Simulation summary

low-cristobalite SiO2(101) carrying 4.9 surface-bound NH2 species per nm², reaction N-H* + HfCp(NMe2)3 → N-Hf(C5H5)(NMe2)2* + HNMe2 (HfCp(NMe2)3 = (cyclopentadienyl)tris(dimethylamido)hafnium), 1.63 nm² cell, gas at 10 Pa / transition-state theory on rev-vdW-DF2//r2SCAN+rVV10 (remark: this method missed its lab check on sticking probabilities; the slab has a lower form; the surface is metastable, as it has a lower form) / log10 of the net turnover frequency in s⁻¹ at 150 °C, neglecting competing reactions: -2.1 / log10 of the net turnover frequency in s⁻¹ at 250 °C, neglecting competing reactions: -2.5 / log10 of the net turnover frequency in s⁻¹ at 350 °C, neglecting competing reactions: -2.8 / log10 of the net turnover frequency in s⁻¹ at 450 °C, neglecting competing reactions: -2.9
Pt(111) (clean surface), reaction HfCl4 → HfCl3* + Cl* at a full inhibitor layer of trimethoxy(propyl)silane (bound by Si(nPr)(OMe)3 → SiC6H15O3* + ½ H2; 1.8 per nm²), 1.67 nm² cell, gas at 10 Pa / transition-state theory on optB88-vdW//r2SCAN+rVV10 (remark: not checked against measurements; from a constrained structure, not a true saddle; the product can fall back, so it assumes a further step that takes 1 s; the top may be a constrained point on the way into the layer; with estimated vibrations) / log10 of the net turnover frequency in s⁻¹ at 150 °C, neglecting competing reactions: -3.8
a-HfO2 with a surface OH coverage of 6.7 per nm², reaction O-H* + HfCpCl3 → O-Hf(C5H5)Cl2* + HCl (HfCpCl3 = trichloro(cyclopentadienyl)hafnium) at a full inhibitor layer of acetylacetone (enol) (bound by Hacac + OH* → C5H7O2* + H2O; 3.3 per nm²), 1.19 nm² cell, gas at 10 Pa / transition-state theory on ωB97M-V//r2SCAN+rVV10 (remark: not checked against measurements; a surface atom is drawn up, over an unknown barrier; an unconfirmed saddle; one patch of a glass that a learned potential made; with estimated vibrations) / log10 k_fwd (k_fwd in s⁻¹, adsorbed reactant) at 250 °C: -11.2
a-Al2O3 with a surface OH coverage of 7.2 per nm², reaction O-H* + Ru(dmpd)2 → O-Ru(dmpd)* + Hdmpd (Ru(dmpd)2 = bis(2,4-dimethylpentadienyl)ruthenium), 2.22 nm² cell, gas at 10 Pa / transition-state theory on ωB97M-V//r2SCAN+rVV10 (remark: r2SCAN+rVV10 missed its lab check on sticking probabilities; a lower path may exist; one patch of a glass that a learned potential made; the saddle may be that of another motion; the slab has a lower form) / Arrhenius Ea of the reaction from the adsorbed state at 250 °C: 1.32 eV / log10 k_fwd (k_fwd in s⁻¹, adsorbed reactant) at 250 °C: -0.8 / log kb (base 10, backward reaction, s⁻¹) at 250 °C: 8.3 / log10 of the reactive sticking probability at 250 °C: -7.9
Ge(100)-(2×1):H with one H per dimer atom, B2H6 adsorbed, 1.28 nm² cell / transition-state theory on HSE06-D3(BJ)//r2SCAN+rVV10 (remark: not checked against measurements) / common logarithm of k_des in s⁻¹ for the molecularly adsorbed species leaving intact at 150 °C: 12.3 / common logarithm of k_des in s⁻¹ for the molecularly adsorbed species leaving intact at 250 °C: 12.7 / common logarithm of k_des in s⁻¹ for the molecularly adsorbed species leaving intact at 350 °C: 13.0 / common logarithm of k_des in s⁻¹ for the molecularly adsorbed species leaving intact at 450 °C: 13.1
Ru(0001) (clean surface), bis(cyclopentadienyl)dimethylhafnium adsorbed on a full inhibitor layer of butanal (bound by butanal → C4H7O* + ½ H2; 3.8 per nm²), less one molecule per cell,, 1.57 nm² cell, gas at 10 Pa / transition-state theory on r2SCAN+rVV10 (remark: not checked against measurements; the inhibitors move aside, over an unknown barrier; with estimated vibrations) / log10 of the equilibrium fractional coverage by the intact molecule at 250 °C, ignoring reactions: -5.0
Cu(111) (clean surface), reaction Ir(MeCp)(chd) → Ir(MeCp)* + chd* (Ir(MeCp)(chd) = (1,3-cyclohexadiene)(methylcyclopentadienyl)iridium), 0.88 nm² cell / optB88-vdW//r2SCAN+rVV10 (remark: not checked against measurements) / reaction energy with the products still adsorbed, referenced to the separated reactants: -1.04 eV
clean (100)-oriented TiN surface, WOCl4 adsorbed on a full inhibitor layer of aniline (bound by aniline → C6H6N* + ½ H2; 4.5 per nm²), less one molecule per cell,, 1.78 nm² cell, gas at 10 Pa / transition-state theory on rev-vdW-DF2//r2SCAN+rVV10 (remark: not checked against measurements; with estimated vibrations) / log10 of the equilibrium fractional coverage by the intact molecule at 400 °C, ignoring reactions: 0.0
bare W(110), reaction [C4H9S]* + MoCp2H2 → H* + [C4H9S]MoH(C5H5)2 (MoCp2H2 = bis(cyclopentadienyl)dihydridomolybdenum) at a full inhibitor layer of butanethiol (bound by BuSH → C4H9S* + ½ H2; 6.1 per nm²), less one molecule per cell,, 1.48 nm² cell, gas at 10 Pa / transition-state theory on r2SCAN+rVV10 (remark: not checked against measurements; from a constrained structure, not a true saddle; other bonds change too; the reference layer relaxed to a lower form; the top may be a constrained point on the way into the layer; with estimated vibrations) / log10 of the net turnover frequency in s⁻¹ at 150 °C, neglecting competing reactions: -32.0 / log10 of the net turnover frequency in s⁻¹ at 250 °C, neglecting competing reactions: -26.1 / log10 of the net turnover frequency in s⁻¹ at 350 °C, neglecting competing reactions: -22.0
amorphous MoO3 with an OH density of 4.1 nm⁻², as a model of native Mo oxide, reaction Ru(tmm)(CO)3 → Ru(tmm)(CO)2* + CO (Ru(tmm)(CO)3 = tricarbonyl(trimethylenemethane)ruthenium) at a full inhibitor layer of aniline (bound by aniline + OH* → C6H6N* + H2O; 2.7 per nm²), less one molecule per cell,, 1.46 nm² cell, gas at 10 Pa / transition-state theory on rev-vdW-DF2//r2SCAN+rVV10 (remark: not checked against measurements; a structure isn't fully relaxed; from a constrained structure, not a true saddle; one patch of a glass that a learned potential made; with estimated vibrations) / log10 of the net turnover frequency in s⁻¹ at 150 °C, neglecting competing reactions: -13.9 / log10 of the net turnover frequency in s⁻¹ at 250 °C, neglecting competing reactions: -11.2 / log10 of the net turnover frequency in s⁻¹ at 350 °C, neglecting competing reactions: -9.3
Co(0001) (clean surface), reaction Ru(EtCp)(dmpd) → Ru(EtCp)* + dmpd* (Ru(EtCp)(dmpd) = (2,4-dimethylpentadienyl)(ethylcyclopentadienyl)ruthenium), 0.84 nm² cell / rev-vdW-DF2//r2SCAN+rVV10 (remark: not checked against measurements) / reaction energy with the products still adsorbed, referenced to the separated reactants: -2.00 eV
adsorbate-free (010) face of NiSi (Miller indices referred to the Pnma cell with b shortest), MoCl5 adsorbed on a full inhibitor layer of (dimethylamino)trimethylsilane (bound by SiMe3(NMe2) → SiC5H14N* + ½ H2; 0.9 per nm²), 1.13 nm² cell / optB88-vdW//r2SCAN+rVV10 (remark: not checked against measurements; includes a rearrangement of the surface; the slab has a lower form) / non-dissociative adsorption energy (negative if bound): -3.49 eV
Si0.5Ge0.5(100):OH,H with OH on Si and H on Ge in each dimer, alternating sides along the row, reaction O-H* + RuO4 → O-RuO3(OH)*, 1.22 nm² cell / HSE06-D3(BJ)//r2SCAN+rVV10 (remark: not checked against measurements; one random arrangement of the alloy) / reaction energy with the products still adsorbed, referenced to the separated reactants: -0.70 eV
wurtzite-structure (B4) CoO(0001) with 5.7 bridging OH per nm², standing in for the native oxide of cobalt, reaction O-H* + Ru(EtCp)2 → O-Ru(EtCp)* + EtCpH (Ru(EtCp)2 = bis(ethylcyclopentadienyl)ruthenium) at a full inhibitor layer of (dimethylamino)trimethylsilane (bound by SiMe3(NMe2) + H* → SiC3H9* + C2H7N; 2.8 per nm²), less one molecule per cell,, 1.40 nm² cell / r2SCAN+rVV10 (remark: not checked against measurements) / saddle-point energy relative to the isolated reactants: 1.72 eV / activation energy from the adsorbed state: 2.75 eV / increase in TS energy caused by the inhibitor, relative to the uninhibited surface, each at its best site: 0.89 eV / reaction energy with the products still adsorbed, referenced to the separated reactants: 0.92 eV / reaction energy between isolated reactants and isolated products: 1.32 eV
Ru(0001) surface covered by disordered RuO2 with 3.8 OH/nm² (Ru native-oxide model), reaction C4H12NOSi* + H2 → C4H13NOSi + H* at a full inhibitor layer of bis(dimethylamino)dimethylsilane (bound by SiMe2(NMe2)2 + H* → SiC4H12N* + C2H7N; 1.9 per nm²), 1.57 nm² cell, gas at 10 Pa / transition-state theory on optB88-vdW//r2SCAN+rVV10 (remark: r2SCAN+rVV10 missed its lab check on layers' densities and losses; its electronic state is in doubt; one patch of a glass that a learned potential made; the loss may only thin the layer; the reference surface relaxed to a lower form; the surface rearranged as it relaxed) / log10 of the net turnover frequency in s⁻¹ at 150 °C, neglecting competing reactions: -4.7 / log10 of the net turnover frequency in s⁻¹ at 250 °C, neglecting competing reactions: -2.0 / log10 of the net turnover frequency in s⁻¹ at 350 °C, neglecting competing reactions: -0.3 / log10 of the net turnover frequency in s⁻¹ at 450 °C, neglecting competing reactions: 0.9
bare Mo(110), reaction C5H15N2Si* → CH3* + C4H12N2Si* at a full inhibitor layer of tris(dimethylamino)(methyl)silane (bound by SiMe(NMe2)3 → SiC5H15N2* + C2H6N*; 1.3 per nm²), 1.54 nm² cell / transition-state theory on r2SCAN+rVV10 (remark: this method missed its lab check on layers' densities and losses; a higher saddle may lie on the way; faster ways of decomposing weren't searched; the product can fall back, so it assumes a further step that takes 1 s; the products may lie far above their lowest places; with estimated vibrations) / log10 of the net turnover frequency in s⁻¹ at 150 °C, neglecting competing reactions: -3.3 / log10 of the net turnover frequency in s⁻¹ at 250 °C, neglecting competing reactions: -2.8 / log10 of the net turnover frequency in s⁻¹ at 350 °C, neglecting competing reactions: -2.5 / log10 of the net turnover frequency in s⁻¹ at 450 °C, neglecting competing reactions: -2.3